Simulation summary

[r2SCAN+rVV10] Hf4 S12 Sn1 Ti1 (P-1) (remark: doubtful: it includes the strain energy of another functional's geometry): energy of mixing from Hf2SnS6 and Hf2TiS6 in the C2/m structure = 12.43 meV/atom